Calculated properties

Task: estimate the r2SCAN+rVV10+SOC result for a Ta dopant on a Hf site (Ta(Hf)) (site 1 of 2) in Hf3ZrC4 (space group P4/mmm, #123) (1 of 12 replaced) (remark: doubtful: it includes the strain energy of another functional's geometry).
Answer: substitution energy 0.43 eV